DFT results

Calculations on a top Zr atom (originally bonded to 6 F) carrying 2 Br (the surface has 2 F fewer) on amorphous ZrF4 (1.39 nm² cell) with r2SCAN+rVV10 (remark: one site of one small amorphous model) yield a Bader charge on Zr of 2.66 e, a total Bader charge of the ligands of -1.05 e, an outward shift of the Zr atom of -0.08 Å, a shortest Zr-surface bond distance, d_min of 2.05 Å and a number of remaining Zr–surface bonds of 5.

With harmonic transition-state theory on optB88-vdW//rev-vdW-DF2, we obtain for the elementary step RuH* + H* ⟶ Ru* + H2* on Al/Ru-terminated RuAl(110) (remark: the same calculation in rev-vdW-DF2 missed its lab check on barriers; the path's real top is probably higher; only an estimate, as no saddle converged) a log10(k_f/s⁻¹) at 200 °C, per site at unit coverages of 2.6, a log10(k_f/s⁻¹) at 300 °C, per site at unit coverages of 4.4, a log10(k_f/s⁻¹) at 400 °C, per site at unit coverages of 5.7 and a log10 of the backward rate constant in site⁻¹ s⁻¹ at 300 °C and unit coverages of 5.7.

Calculations on C_P–C_P in zinc-blende indium(III) phosphide (charge state +2, Cs symmetry) with DFT (r2SCAN) yield a bond length r(C–C) in the defect center (64-site supercell, one k point) of 1.260 Å and a total magnetic moment (spin contribution) of 0 Bohr magnetons.

With hybrid DFT (HSE06), we obtain for a Se_C center in B4C (boron carbide) (Cm, #8) (substitutional 2a site bonded to 6 B, mean bond length at the site 1.74 Å, atoms exchanged with the pure elemental phases) (remark: not checked against measurements) a defect formation energy E^f for a mid-gap Fermi level of 5.66 eV, a most stable charge state with the Fermi level at midgap of 2 e, a charge-state +2 formation energy (E_F at the VB maximum) of 1.86 eV, a charge-state 0 formation energy (E_F at the VB maximum) of 5.82 eV and a charge-state -2 formation energy (E_F at the VB maximum) of 12.21 eV.